Relaxed structures from a DFT study of an O dangling bond (backed by one Hf) near the interface of amorphous HfO2 on monolayer MoS2

They can include metastable forms and reference structures, such as a clean host or a free molecule. Learned potentials proposed many of the starting structures, and made any amorphous part.

A reaction's end (H9Hf46Mo16O96S32, charge +1), relaxed in r2SCAN+rVV10:
199
Lattice="12.6898 0 0 0 10.9897 0 0 0 19.6023" pbc="T T T"
S 1.761 0.709 1.526
S 4.91 0.715 1.526
S 8.084 0.711 1.489
S 11.288 0.718 1.523
S 0.187 3.443 1.511
S 3.333 3.449 1.547
S 9.7 3.441 1.5
S 6.495 3.451 1.502
S 1.767 6.2 1.502
S 4.899 6.22 1.536
S 8.088 6.204 1.482
S 11.284 6.189 1.467
S 0.196 8.963 1.476
S 3.353 8.969 1.511
S 6.502 8.966 1.527
S 9.694 8.979 1.496
Mo 8.097 2.545 3.045
Mo 9.684 5.289 3.03
Mo 8.095 8.035 3.043
Mo 11.294 8.029 3.015
Mo 1.754 2.534 3.099
Mo 4.928 2.541 3.087
Mo 11.281 2.55 3.076
Mo 0.176 5.287 3.051
Mo 3.337 5.287 3.086
Mo 6.512 5.29 3.052
Mo 1.765 8.033 3.051
Mo 4.927 8.048 3.082
Mo 0.175 10.771 3.071
Mo 3.336 10.786 3.091
Mo 6.508 10.791 3.075
Mo 9.676 10.796 3.052
S 1.734 0.69 4.641
S 4.928 0.71 4.647
S 8.095 0.725 4.617
S 11.25 0.704 4.622
S 0.166 3.479 4.633
S 6.529 3.467 4.616
S 9.678 3.473 4.609
S 1.75 6.208 4.626
S 4.939 6.206 4.622
S 8.107 6.207 4.595
S 11.26 6.205 4.574
S 0.176 8.921 4.588
S 3.334 8.943 4.636
S 9.701 8.926 4.555
S 6.529 8.953 4.634
S 3.351 3.459 4.657
H 9.401 9.452 6.644
H 11.648 6.782 6.959
H 9.374 2.743 7.136
O 2.904 1.425 7.236
O 12.449 1.915 7.321
O 12.295 10.004 7.256
O 9.533 10.12 7.328
O 12.52 6.854 7.366
Hf 11.113 0.527 7.506
H 5.862 5.993 7.474
O 1.999 4.12 7.61
H 6.623 4.661 7.638
O 6.796 5.654 7.637
O 4.187 5.957 7.64
O 5.757 3.252 7.789
O 4.697 9.13 7.819
O 9.301 2.169 7.919
O 2.3 9.117 7.95
O 5.564 0.445 8.24
Hf 1.413 2.194 8.334
Hf 3.971 4.016 8.28
O 11.402 4.313 8.333
Hf 3.484 10.855 8.304
Hf 0.366 8.628 8.389
O 7.938 8.298 8.462
Hf 0.483 5.158 8.551
Hf 3.647 7.563 8.641
Hf 6.997 1.913 8.659
Hf 6.369 9.56 8.834
O 1.71 6.835 9.027
O 7.889 0.011 9.222
O 1.441 0.447 9.273
O 10.842 0.057 9.406
O 9.517 5.782 9.374
Hf 7.647 6.435 9.448
O 11.088 8.191 9.408
Hf 9.486 9.398 9.366
O 3.379 2.528 9.589
Hf 9.997 3.728 9.6
O 7.843 3.829 9.557
O 5.697 7.413 9.581
O 0.971 3.593 9.886
O 4.1 4.886 10.143
O 0.843 9.035 10.338
O 3.566 10.502 10.299
O 12.59 5.891 10.424
O 6.343 1.883 10.51
O 11.508 2.527 10.571
O 3.447 7.627 10.752
O 8.777 7.824 10.814
O 6.19 9.911 10.766
O 8.94 1.99 10.945
Hf 10.635 6.696 10.934
O 6.907 5.611 11.186
Hf 1.276 7.27 11.167
Hf 1.558 10.848 11.178
Hf 10.702 0.895 11.293
Hf 4.981 6.3 11.322
O 9.258 10.239 11.282
Hf 7.496 0.401 11.422
O 10.649 4.686 11.352
Hf 3.337 3.331 11.456
Hf 7.236 3.502 11.564
Hf 12.595 4.01 11.63
O 1.911 4.774 11.948
Hf 4.434 9.544 11.855
O 2.186 1.637 12.079
O 12.039 7.608 12.112
O 12.435 0.092 12.168
O 5.28 3.62 12.27
O 5.62 7.953 12.476
O 2.469 9.589 12.476
Hf 8.65 8.635 12.754
O 7.264 1.784 13.015
O 8.604 4.019 13.016
O 9.685 6.738 12.963
O 1.901 7.229 13.023
O 4.958 10.98 13.021
O 4.146 5.907 13.153
O 7.545 10.227 13.178
O 10.191 1.031 13.265
O 0.019 2.913 13.348
O 10.347 9.172 13.503
O 12.59 5.489 13.62
O 3.188 3.364 13.671
Hf 2.184 5.417 13.988
Hf 1.728 1.933 14.136
Hf 11.459 7.285 14.059
Hf 11.575 10.693 14.124
O 6.418 5.308 14.196
Hf 8.941 2.362 14.278
Hf 5.44 7.115 14.336
Hf 8.457 5.631 14.378
O 7.596 7.666 14.377
Hf 2.003 8.799 14.376
Hf 6.303 0.234 14.452
Hf 5.042 3.82 14.46
O 12.652 8.937 14.532
O 2.117 10.873 14.657
O 3.958 8.45 14.828
O 5.191 1.846 15.129
O 10.396 5.512 15.112
Hf 11.969 4.124 15.154
O 0.156 1.1 15.331
O 1.336 3.905 15.306
O 10.593 2.611 15.44
O 1.77 6.88 15.367
O 7.926 1.136 15.527
O 8.208 3.874 15.493
O 3.824 5.158 15.48
O 6.112 9.637 15.645
O 10.582 10.872 15.794
O 10.33 8.056 15.857
O 2.664 1.94 16.099
O 12.387 5.914 16.369
O 5.649 7.149 16.36
O 8.257 6.276 16.454
O 5.688 3.849 16.593
Hf 7.49 8.241 16.591
O 2.038 9.019 16.633
Hf 1.679 0.063 16.707
Hf 4.295 8.858 16.843
Hf 11.627 1.437 17.026
Hf 4.631 1.802 17.094
O 12.23 3.442 17.141
Hf 10.569 6.456 17.091
O 8.483 9.882 17.142
Hf 1.22 7.079 17.235
Hf 1.623 3.333 17.281
Hf 7.604 4.419 17.316
Hf 10.659 9.532 17.34
O 3.74 10.864 17.29
Hf 4.201 5.334 17.448
O 12.472 10.456 17.393
Hf 8.149 0.903 17.502
O 2.016 5.274 17.837
O 3.464 7.261 17.794
O 6.201 0.909 17.907
O 11.997 7.805 17.923
O 0.937 1.561 17.997
O 3.646 3.346 18.044
O 8.229 2.786 18.131
O 6.055 8.799 18.129
O 10.15 0.622 18.18
O 9.572 5.004 18.21
O 9.332 7.853 18.222
O 6.08 5.443 18.499
H 6.242 9.673 18.508
H 9.948 4.219 18.626
H 6.244 6.242 19.014
H 9.206 7.687 19.162

A reaction's end (H9Hf46Mo16O96S32, charge +1), relaxed in r2SCAN+rVV10 under constraints:
199
Lattice="12.6898 0 0 0 10.9897 0 0 0 19.6023" pbc="T T T"
S 1.334 1.433 1.526
S 4.486 1.436 1.525
S 7.663 1.44 1.498
S 10.86 1.447 1.53
S 2.905 4.173 1.55
S 6.073 4.172 1.501
S 9.272 4.165 1.512
S 12.447 4.168 1.522
S 1.338 6.921 1.511
S 4.474 6.941 1.534
S 7.665 6.927 1.481
S 10.858 6.911 1.477
S 2.924 9.687 1.518
S 6.072 9.692 1.526
S 9.271 9.71 1.495
S 12.46 9.684 1.48
Mo 6.083 6.013 3.046
Mo 9.256 6.014 3.037
Mo 7.668 8.766 3.034
Mo 10.867 8.754 3.016
Mo 2.909 0.52 3.091
Mo 6.083 0.524 3.074
Mo 9.253 0.533 3.057
Mo 12.436 0.505 3.07
Mo 1.327 3.254 3.101
Mo 4.501 3.262 3.084
Mo 7.668 3.271 3.054
Mo 10.854 3.274 3.087
Mo 2.913 6.011 3.089
Mo 12.437 6.01 3.061
Mo 1.338 8.752 3.059
Mo 4.5 8.766 3.082
S 9.272 9.653 4.549
S 1.309 1.411 4.633
S 4.503 1.431 4.641
S 7.669 1.445 4.622
S 10.831 1.423 4.633
S 6.093 4.193 4.608
S 9.249 4.199 4.614
S 12.432 4.198 4.639
S 1.331 6.928 4.628
S 4.517 6.928 4.623
S 7.672 6.943 4.58
S 10.833 6.934 4.58
S 12.435 9.646 4.587
S 2.911 9.667 4.636
S 6.103 9.676 4.627
S 2.928 4.179 4.652
H 9.124 10.107 6.661
H 7.901 5.642 7.029
O 2.527 1.887 7.113
H 11.266 7.327 7.068
H 9.049 3.352 7.159
H 7.148 5.614 7.237
O 12.176 2.553 7.339
O 11.972 10.629 7.265
O 3.51 6.735 7.436
O 12.175 7.433 7.374
O 9.222 10.774 7.351
Hf 10.828 1.173 7.584
O 5.352 3.587 7.627
O 1.718 4.787 7.624
O 4.324 9.707 7.825
O 9.002 2.776 7.941
O 1.924 9.714 8.003
O 5.726 5.971 8.124
Hf 3.873 4.863 8.199
Hf 3.135 0.432 8.3
O 5.205 0.984 8.253
Hf 1.223 2.85 8.252
O 11.09 4.941 8.4
O 7.552 8.852 8.447
Hf 12.665 9.224 8.429
Hf 6.633 2.473 8.645
Hf 0.184 5.773 8.584
Hf 3.248 8.181 8.702
Hf 5.989 10.101 8.877
O 1.299 7.481 9.099
O 7.525 0.583 9.227
O 1.152 1.147 9.292
Hf 7.09 6.897 9.292
O 3.143 3.259 9.431
O 9.061 6.382 9.384
O 10.708 8.788 9.372
Hf 9.096 10.005 9.382
O 10.525 0.651 9.454
O 7.439 4.416 9.539
Hf 9.61 4.362 9.611
O 5.29 8.085 9.646
O 0.778 4.208 9.996
O 3.608 5.691 10.052
O 3.196 0.101 10.303
O 12.175 6.501 10.429
O 0.446 9.675 10.363
O 5.961 2.501 10.498
O 11.166 3.178 10.566
O 8.44 8.519 10.831
O 5.822 10.553 10.805
O 8.578 2.638 10.931
Hf 10.188 7.317 10.909
O 3.055 8.248 10.862
O 6.532 6.244 11.141
Hf 1.181 0.491 11.176
Hf 0.864 7.878 11.213
Hf 10.338 1.549 11.302
Hf 2.759 4.034 11.26
O 8.895 10.908 11.296
Hf 7.127 1.041 11.424
O 10.234 5.309 11.374
Hf 4.587 6.857 11.407
Hf 6.799 4.149 11.534
Hf 12.187 4.671 11.638
Hf 4.045 10.123 11.847
O 1.481 5.572 11.944
O 1.786 2.31 12.033
O 4.808 4.462 12.131
O 11.611 8.237 12.101
O 12.063 0.752 12.198
O 5.278 8.561 12.475
O 2.088 10.261 12.505
Hf 8.264 9.295 12.746
O 6.827 2.457 12.995
O 8.163 4.68 13.01
O 9.27 7.388 12.975
O 4.537 0.566 13.058
O 1.456 7.919 13.078
O 7.171 10.904 13.194
O 9.8 1.7 13.27
O 12.319 3.585 13.349
O 3.735 6.61 13.266
O 9.959 9.832 13.513
O 2.753 4.062 13.589
O 12.178 6.155 13.65
Hf 1.763 6.091 14.008
Hf 11.052 7.954 14.044
Hf 11.183 0.366 14.133
Hf 1.341 2.609 14.111
O 6.007 5.989 14.198
Hf 8.533 3.029 14.259
Hf 5.884 0.889 14.435
Hf 4.592 4.52 14.4
Hf 8.054 6.29 14.379
Hf 5.078 7.83 14.363
O 7.222 8.336 14.408
Hf 1.607 9.478 14.397
O 12.251 9.6 14.553
O 1.721 0.562 14.664
O 3.559 9.114 14.855
O 4.79 2.548 15.078
O 9.996 6.192 15.129
Hf 11.56 4.792 15.172
O 12.454 1.776 15.333
O 0.924 4.563 15.306
O 10.185 3.28 15.441
O 1.384 7.545 15.409
O 7.525 1.805 15.508
O 7.824 4.539 15.499
O 3.364 5.729 15.529
O 5.725 10.273 15.634
O 10.186 0.553 15.808
O 9.92 8.735 15.882
O 2.284 2.624 16.083
O 11.99 6.563 16.417
O 5.252 7.8 16.396
O 7.854 6.939 16.474
O 5.295 4.514 16.599
Hf 7.109 8.912 16.598
Hf 1.297 0.743 16.707
O 1.645 9.696 16.661
Hf 3.897 9.524 16.86
Hf 11.237 2.103 17.024
Hf 4.249 2.5 17.057
Hf 10.168 7.127 17.099
O 11.836 4.099 17.155
O 8.09 10.554 17.172
O 3.36 0.553 17.275
Hf 1.237 4.007 17.274
Hf 7.198 5.084 17.312
Hf 0.825 7.742 17.262
O 12.082 0.145 17.407
Hf 10.27 10.202 17.352
Hf 7.763 1.583 17.473
Hf 3.805 5.992 17.46
O 3.068 7.927 17.823
O 5.814 1.579 17.875
O 1.621 5.934 17.879
O 11.598 8.483 17.944
O 0.566 2.237 18.003
O 7.826 3.457 18.15
O 3.258 4.001 18.066
O 5.663 9.495 18.14
O 9.757 1.304 18.193
O 9.18 5.674 18.23
O 8.934 8.518 18.249
O 5.683 6.11 18.531
H 5.85 10.393 18.458
H 9.561 4.863 18.586
H 5.85 6.968 18.941
H 8.794 8.301 19.175

A reaction's end (H9Hf46Mo16O96S32, charge +1), relaxed in r2SCAN+rVV10:
199
Lattice="12.6898 0 0 0 10.9897 0 0 0 19.6023" pbc="T T T"
S 1.365 1.389 1.531
S 4.514 1.395 1.531
S 7.687 1.391 1.493
S 10.892 1.397 1.527
S 6.099 4.131 1.508
S 9.304 4.12 1.505
S 12.481 4.123 1.515
S 1.371 6.879 1.507
S 4.503 6.9 1.542
S 7.691 6.883 1.487
S 10.888 6.868 1.472
S 2.958 9.648 1.516
S 6.106 9.646 1.532
S 12.49 9.643 1.48
S 9.297 9.658 1.5
S 2.938 4.129 1.552
Mo 9.288 5.968 3.035
Mo 7.699 8.714 3.048
Mo 10.898 8.708 3.018
Mo 2.94 0.475 3.096
Mo 6.112 0.481 3.08
Mo 9.28 0.485 3.055
Mo 12.468 0.46 3.075
Mo 1.358 3.213 3.104
Mo 4.531 3.221 3.093
Mo 7.701 3.224 3.05
Mo 10.885 3.229 3.081
Mo 2.941 5.966 3.092
Mo 6.116 5.969 3.058
Mo 12.47 5.966 3.055
Mo 1.369 8.712 3.056
Mo 4.531 8.727 3.088
S 1.337 1.369 4.645
S 7.699 1.403 4.622
S 10.854 1.382 4.627
S 6.133 4.146 4.621
S 9.282 4.152 4.614
S 12.46 4.158 4.638
S 1.354 6.888 4.631
S 4.543 6.886 4.628
S 7.711 6.887 4.6
S 10.864 6.885 4.578
S 2.937 9.623 4.641
S 6.133 9.633 4.639
S 9.305 9.606 4.559
S 12.47 9.6 4.592
S 4.531 1.389 4.652
S 2.954 4.139 4.663
H 8.997 10.125 6.649
H 11.241 7.456 6.965
H 8.971 3.417 7.141
O 2.503 2.102 7.242
O 12.045 2.588 7.326
O 11.889 10.678 7.26
O 9.128 10.794 7.333
O 12.114 7.528 7.372
Hf 10.708 1.202 7.511
H 5.455 6.666 7.482
O 1.595 4.794 7.615
H 6.221 5.335 7.643
O 6.391 6.328 7.644
O 3.782 6.63 7.647
O 5.352 3.924 7.794
O 4.293 9.804 7.823
O 8.897 2.841 7.923
O 1.895 9.792 7.955
O 5.16 1.118 8.246
Hf 3.08 0.54 8.309
Hf 1.008 2.868 8.34
Hf 3.566 4.688 8.286
O 10.997 4.987 8.337
Hf 12.651 9.302 8.393
O 7.534 8.972 8.467
Hf 0.078 5.832 8.555
Hf 3.241 8.237 8.644
Hf 6.594 2.587 8.664
Hf 5.964 10.234 8.838
O 1.305 7.509 9.031
O 7.485 0.684 9.227
O 1.037 1.12 9.278
O 10.438 0.73 9.411
O 9.112 6.456 9.379
O 10.684 8.864 9.413
Hf 9.082 10.072 9.371
Hf 7.243 7.109 9.453
O 2.973 3.201 9.595
Hf 9.593 4.401 9.605
O 7.439 4.501 9.562
O 5.294 8.088 9.585
O 0.564 4.267 9.889
O 3.698 5.557 10.15
O 3.162 0.186 10.304
O 0.438 9.71 10.343
O 12.186 6.564 10.428
O 5.939 2.556 10.515
O 11.103 3.2 10.577
O 3.042 8.301 10.754
O 8.372 8.497 10.819
O 5.786 10.584 10.771
Hf 10.231 7.369 10.939
O 8.536 2.663 10.951
Hf 1.154 0.532 11.183
O 6.503 6.284 11.191
Hf 0.871 7.945 11.172
Hf 10.298 1.568 11.298
Hf 4.577 6.976 11.324
O 8.854 10.912 11.287
Hf 7.092 1.074 11.428
O 10.246 5.36 11.356
Hf 2.936 4.003 11.463
Hf 6.833 4.174 11.569
Hf 12.192 4.683 11.636
Hf 4.03 10.218 11.861
O 1.507 5.444 11.953
O 1.782 2.309 12.085
O 11.635 8.282 12.117
O 12.031 0.765 12.173
O 4.878 4.288 12.278
O 5.215 8.626 12.481
O 2.065 10.261 12.48
Hf 8.246 9.307 12.759
O 4.555 0.665 13.026
O 6.862 2.456 13.021
O 8.202 4.691 13.021
O 9.281 7.411 12.968
O 1.498 7.901 13.026
O 3.742 6.578 13.155
O 7.14 10.899 13.183
O 9.788 1.704 13.27
O 12.305 3.586 13.353
O 9.943 9.845 13.508
O 12.185 6.161 13.623
O 2.785 4.036 13.678
Hf 1.781 6.089 13.992
Hf 11.171 0.376 14.129
Hf 1.324 2.605 14.141
Hf 11.055 7.957 14.064
O 6.014 5.979 14.201
Hf 8.538 3.034 14.283
Hf 5.035 7.785 14.341
Hf 8.052 6.303 14.382
O 7.191 8.338 14.381
Hf 1.6 9.471 14.38
Hf 5.9 0.906 14.457
Hf 4.639 4.491 14.465
O 12.248 9.61 14.537
O 1.713 0.556 14.661
O 3.554 9.123 14.833
O 4.787 2.518 15.135
O 9.992 6.184 15.117
Hf 11.565 4.797 15.158
O 12.442 1.772 15.336
O 0.932 4.579 15.311
O 10.19 3.283 15.445
O 1.367 7.553 15.37
O 7.522 1.809 15.533
O 7.804 4.546 15.498
O 3.422 5.833 15.483
O 5.708 10.31 15.65
O 10.178 0.554 15.798
O 9.925 8.729 15.861
O 2.26 2.612 16.104
O 11.983 6.588 16.37
O 5.245 7.821 16.364
O 7.852 6.948 16.458
O 5.283 4.522 16.598
Hf 7.086 8.913 16.596
O 1.634 9.692 16.637
Hf 1.274 0.736 16.712
Hf 3.892 9.53 16.848
Hf 11.223 2.109 17.031
Hf 4.227 2.475 17.1
O 11.826 4.115 17.145
Hf 10.165 7.128 17.095
O 8.079 10.554 17.146
Hf 0.816 7.752 17.239
O 3.336 0.546 17.295
Hf 1.219 4.006 17.286
Hf 7.199 5.092 17.321
Hf 10.255 10.204 17.345
O 12.068 0.138 17.398
Hf 7.744 1.575 17.507
Hf 3.797 6.007 17.451
O 1.612 5.947 17.84
O 3.061 7.934 17.798
O 5.797 1.582 17.913
O 11.592 8.477 17.928
O 0.532 2.234 18.002
O 3.241 4.019 18.049
O 7.825 3.458 18.136
O 5.651 9.47 18.134
O 9.746 1.294 18.184
O 9.168 5.677 18.214
O 8.927 8.525 18.226
O 5.676 6.116 18.503
H 5.838 10.343 18.514
H 9.544 4.892 18.63
H 5.839 6.917 19.016
H 8.8 8.358 19.166

A reaction's end (H9Hf46Mo16O96S32, charge +1), relaxed in r2SCAN+rVV10 under constraints:
199
Lattice="12.6898 0 0 0 10.9897 0 0 0 19.6023" pbc="T T T"
S 1.437 1.426 1.527
S 4.583 1.433 1.527
S 7.753 1.427 1.482
S 10.964 1.43 1.512
S 3.008 4.165 1.547
S 6.168 4.166 1.5
S 9.372 4.151 1.492
S 12.553 4.155 1.506
S 1.44 6.915 1.497
S 4.575 6.938 1.539
S 7.758 6.915 1.473
S 10.958 6.9 1.457
S 3.028 9.688 1.508
S 6.176 9.685 1.52
S 9.37 9.691 1.48
S 12.563 9.68 1.468
Mo 9.35 0.517 3.037
Mo 7.77 3.259 3.041
Mo 9.356 6.002 3.019
Mo 12.538 6 3.045
Mo 1.439 8.748 3.045
Mo 7.771 8.747 3.032
Mo 10.969 8.742 3.002
Mo 3.01 0.512 3.092
Mo 6.183 0.517 3.073
Mo 12.538 0.495 3.068
Mo 1.428 3.25 3.1
Mo 4.602 3.259 3.089
Mo 10.954 3.261 3.068
Mo 3.007 6.002 3.083
Mo 6.191 6.003 3.05
Mo 4.603 8.769 3.078
S 9.377 9.639 4.542
S 1.408 1.406 4.645
S 4.603 1.427 4.648
S 7.773 1.437 4.61
S 10.916 1.412 4.611
S 6.206 4.183 4.617
S 9.353 4.187 4.601
S 12.524 4.192 4.628
S 1.419 6.924 4.622
S 4.618 6.925 4.609
S 7.785 6.923 4.59
S 10.93 6.919 4.562
S 12.538 9.633 4.581
S 3.006 9.658 4.634
S 6.209 9.668 4.628
S 3.023 4.178 4.658
H 8.964 10.091 6.662
H 4.528 6.741 6.995
H 11.237 7.472 6.965
H 8.977 3.421 7.133
O 11.873 10.677 7.247
O 12.013 2.565 7.288
O 9.108 10.773 7.328
O 2.571 2.311 7.366
O 12.113 7.542 7.365
Hf 10.662 1.185 7.502
H 5.927 5.613 7.526
O 6.53 6.381 7.545
O 1.557 4.798 7.636
O 3.807 6.545 7.614
O 5.311 3.854 7.768
O 4.264 9.82 7.836
O 8.91 2.822 7.897
O 1.895 9.828 7.996
O 5.146 1.114 8.26
Hf 3.514 4.436 8.295
O 11.016 4.973 8.337
Hf 3.086 0.607 8.35
Hf 0.898 2.888 8.372
Hf 12.634 9.32 8.399
O 7.525 8.983 8.473
Hf 0.071 5.86 8.555
Hf 6.619 2.606 8.651
Hf 3.223 8.271 8.672
Hf 5.953 10.233 8.845
O 1.307 7.526 9.01
O 7.478 0.687 9.225
O 1.034 1.131 9.267
Hf 7.176 7.049 9.262
O 10.434 0.732 9.406
O 9.093 6.446 9.383
O 10.686 8.868 9.399
Hf 9.07 10.065 9.392
O 7.449 4.441 9.533
Hf 9.587 4.41 9.602
O 5.244 8.093 9.562
O 3.017 3.101 9.707
O 0.586 4.27 9.911
O 3.629 5.536 10.094
O 3.157 0.179 10.309
O 0.427 9.72 10.35
O 12.175 6.567 10.423
O 5.946 2.559 10.505
O 11.117 3.2 10.56
O 3.02 8.31 10.742
O 8.411 8.543 10.831
O 5.779 10.585 10.777
Hf 10.188 7.371 10.927
O 8.546 2.674 10.966
O 6.466 6.245 11.077
Hf 1.149 0.539 11.192
Hf 0.844 7.949 11.179
Hf 10.295 1.576 11.299
Hf 4.569 6.937 11.277
O 8.854 10.944 11.294
Hf 7.088 1.084 11.424
O 10.235 5.356 11.357
Hf 2.911 4.028 11.495
Hf 6.824 4.181 11.546
Hf 12.175 4.69 11.645
Hf 4.031 10.202 11.869
O 1.472 5.469 11.967
O 1.754 2.319 12.103
O 11.615 8.279 12.111
O 12.027 0.767 12.177
O 4.863 4.304 12.262
O 5.2 8.592 12.455
O 2.059 10.274 12.481
Hf 8.237 9.314 12.752
O 4.535 0.653 13.035
O 6.845 2.464 13.018
O 8.184 4.703 13.011
O 9.263 7.413 12.972
O 1.481 7.918 13.027
O 3.716 6.567 13.118
O 7.124 10.904 13.177
O 9.788 1.718 13.274
O 12.282 3.598 13.364
O 9.933 9.853 13.508
O 12.171 6.173 13.634
O 2.771 4.043 13.685
Hf 1.764 6.104 13.993
Hf 11.156 0.381 14.132
Hf 1.303 2.613 14.15
Hf 11.039 7.965 14.056
O 6.005 5.977 14.169
Hf 8.527 3.046 14.273
Hf 5.004 7.765 14.318
Hf 8.04 6.313 14.378
O 7.166 8.342 14.373
Hf 1.586 9.485 14.382
Hf 5.891 0.914 14.451
Hf 4.632 4.493 14.454
O 12.236 9.614 14.536
O 1.695 0.566 14.665
O 3.546 9.131 14.815
O 4.774 2.525 15.129
O 9.98 6.194 15.12
Hf 11.551 4.807 15.167
O 12.427 1.782 15.343
O 0.923 4.59 15.316
O 1.353 7.565 15.372
O 7.514 1.818 15.525
O 10.172 3.295 15.453
O 7.79 4.555 15.491
O 3.431 5.868 15.459
O 5.693 10.333 15.662
O 10.166 0.562 15.803
O 9.909 8.739 15.863
O 2.245 2.619 16.108
O 5.233 7.828 16.345
O 11.973 6.59 16.387
O 7.837 6.955 16.454
O 5.273 4.534 16.585
Hf 7.072 8.919 16.576
O 1.627 9.701 16.634
Hf 1.262 0.744 16.718
Hf 3.887 9.54 16.834
Hf 11.209 2.116 17.035
Hf 4.217 2.482 17.094
Hf 10.154 7.139 17.095
O 8.064 10.558 17.146
O 11.816 4.12 17.152
Hf 0.805 7.761 17.24
O 3.327 0.555 17.294
Hf 1.208 4.014 17.291
Hf 7.19 5.098 17.314
O 12.056 0.147 17.401
Hf 3.791 6.022 17.437
Hf 10.24 10.212 17.351
Hf 7.735 1.581 17.498
O 1.608 5.957 17.835
O 3.055 7.944 17.791
O 5.789 1.599 17.91
O 11.583 8.491 17.927
O 0.524 2.241 18.01
O 3.236 4.032 18.039
O 7.822 3.466 18.128
O 5.641 9.454 18.131
O 9.733 1.297 18.189
O 9.156 5.687 18.211
O 8.917 8.532 18.229
O 5.665 6.13 18.493
H 5.837 10.318 18.525
H 9.533 4.899 18.62
H 5.828 6.95 18.977
H 8.781 8.348 19.164
